Calculated properties

When CuInSe2 (I-42d) is measured, the electron mass is 0.09 m_e (n-type). According to GGA-PBEsol, CuInSe2 (I-42m, No. 121) has an effective mass of electrons of 0.22 m₀.

According to optB88-vdW, a freestanding sheet of Hf2S3Se (Pm, No. 6) (number of layers: 4) has an effective mass of electrons of 0.44 m₀.

At the DFT-LDA level, Cu4Mg2SiGeSe8 (Amm2, No. 38) shows an effective mass of electrons of 0.09 m₀.

According to GGA-PBEsol, Zn3CdHg2O6 (Cm) (remark: doubtful: the gap is so narrow that the bands may be inverted) has an effective mass of electrons of 0.21 m₀.

According to rSCAN, Al4NPAs2 (I-42m) has an effective mass of electrons of 0.23 m₀.

According to TM, HfSn3S4Se4 (Cm, No. 8) has an effective mass of electrons of 0.45 m₀.

At the HSE12s level, a sheet of Mo2S3Te (C2/m) (2 layers) shows an effective mass of electrons of 0.59 m₀.

According to PBEsol+D3(BJ), InGaS2 (P6_3mc, No. 186) has an effective mass of electrons of 0.16 m₀.

At the DFT-LDA level, RuAsSe (P2_1, No. 4) shows an effective mass of electrons of 0.67 m₀.

According to LAK, In3AlSb2As2 (Amm2, No. 38) has an effective mass of electrons of 0.05 m₀.

According to r2SCAN+D3(BJ)+SOC, ZrSn4S2Se8 (Cm, No. 8) has an effective mass of electrons of 0.63 m₀.

According to r²SCAN, ScAsO3 (R3m, No. 160) has an effective mass of electrons of 1.16 m₀.

According to r²SCAN, Cs3SbTe3 (R3m, No. 160) has an effective mass of electrons of 0.51 m₀.

According to HISS, ScOCl (Pmmn, No. 59) (remark: doubtful) has an effective mass of electrons of 1.19 m₀.

At the AM05 level, CaYAsS (R3m, No. 160) (remark: doubtful) shows an effective mass of electrons of 0.28 m₀.

At the DFT-LDA level, Cs2Rb2ZnBi2 (R-3m, No. 166) (remark: doubtful: the gap is so narrow that the bands may be inverted) shows an effective mass of electrons of 0.20 m₀.